Computed values

a film of a-BScO3 on GaN was studied in dielectric-dependent PBE0 (remark: a learned potential made the glass), where its calculated band gap of the dielectric equals 7.49 eV.
zinc telluride was studied in HSE06 with spin-orbit coupling where it matters, averaged at 300 K, over all directions, where its ⟨mh*⟩ (HSE06) equals 0.46 m_e. As measured, it has a hole mass of 0.68 m_e.
Within r2SCAN+rVV10, the TaN (10-10) [P-62m]/tetragonal TaP (101) interface is found to have a work of separation (WoS) of 3.33 J m⁻², a shortest distance across the interface of 1.78 Å and a contact potential difference Φ(TaN) − Φ(TaP) of -0.214 eV.
the mullite-type Bi2Al4O9 (010)/tetragonal CuInS2 (110) interface was studied in r2SCAN+rVV10, where its work of separation (WoS) equals 0.412 J m⁻², its shortest distance across the interface equals 2.12 Å and its interface dipole potential step ΔV equals -1.59 eV.
Within r2SCAN+rVV10, the face-centered cubic Au (111)/trigonal CaMg2As2 (10-11) interface, lattice match 3 (remark: this method failed a lab check: work of separation) is found to have a work of separation (WoS) of 1.19 J m⁻².
the cubic LuNiSb (110)/tetragonal SnO2 (110) interface was studied in r2SCAN+rVV10, where its work of separation (WoS) equals 1.87 J m⁻², its shortest distance across the interface equals 2.12 Å and its interface dipole potential step ΔV equals -1.74 eV.
Within r2SCAN+rVV10, the face-centered cubic Rh (100)/triclinic HfZrO4 (001) [baddeleyite (001)] interface is found to have a shortest distance across the interface of 2.06 Å and an interface dipole potential step ΔV of 0.480 eV.
tetragonal AlInP2 (100) [zincblende (110)] grown on distorted antiperovskite Ca3AsN (001), lattice match 2 was studied in r2SCAN+rVV10 with HSE06 band edges, where its VBM of AlInP2 relative to Ca3AsN equals 0.229 eV and its CBM of AlInP2 relative to Ca3AsN equals 0.785 eV.
t-ZrO2 (100) grown on rhombohedral KErTe2 (10-11) was studied in r2SCAN+rVV10 with HSE06 band edges (remark: 4f levels left out), where its VBM of ZrO2 relative to KErTe2 equals -2.62 eV and its CBM of ZrO2 relative to KErTe2 equals 1.42 eV.
the cubic ScSb (100)/rhombohedral Bi (01-15) interface, lattice match 2 was studied in r2SCAN+rVV10, where its work of separation (WoS) equals 0.511 J m⁻², its shortest distance across the interface equals 3.07 Å and its contact potential difference Φ(ScSb) − Φ(Bi) equals 0.285 eV.
the Cl impurity in Cu at T = 700 K was studied in DFT-r2SCAN, where its grain boundary segregation free energy equals -1.06 eV, its E_seg at the most stable site equals -1.34 eV and its volume misfit of the solute atom equals 8.57 Å^3.
the face-centered cubic Pt (100)/cubic YPd3 (100) interface, lattice match 4 was studied in r2SCAN+rVV10, where its work of separation (WoS) equals 4.83 J m⁻², its shortest distance across the interface equals 2.88 Å and its contact potential difference Φ(Pt) − Φ(YPd3) equals 2.09 eV.
Within r2SCAN+rVV10, the body-centered cubic Ta (110)/cubic BaO (100) interface (remark: this method failed a lab check: work of separation) is found to have a work of separation (WoS) of 1.69 J m⁻².
1L-Cu2WS4/1L-WSeS was studied in r2SCAN+rVV10 with HSE06 band edges, where its CBM of Cu2WS4 relative to WSeS equals 0.154 eV.
Within r2SCAN+rVV10, Fm-3m Au(100) on I-42d AgAlSe2(110), fit 3 (remark: this method failed a lab check: work of separation) is found to have a work of separation (WoS) of 1.04 J m⁻².
Within r2SCAN+rVV10 with HSE06 band edges, P42/mnm TiO2(110) on Fmmm Cs2P3(111) is found to have a VBM of TiO2 relative to Cs2P3 of -2.80 eV and a CBM of TiO2 relative to Cs2P3 of -0.812 eV.